* hexagonal Re₂Zr (space group #194), V_Zr× defect, 36-atom cell, Zr-rich growth conditions: PET-MAD-S 1.6 (machine-learned potential) ΔEf 3.83 eV
* WNbS₂Se₂, V_W× defect in a sheet, pure-element reservoirs, 36-atom supercell: MACE-MPA-0 (machine-learned potential) ΔEf 3.76 eV